Within DFT-PBEsol, a single Ti adatom on bare α-Al2O3(0001) (unreacted with the surface) (remark: the same calculation in r2SCAN+rVV10 missed its lab check) is found to have an adatom adsorption energy vs. free atom, sign chosen so that positive means bound of 3.62 eV.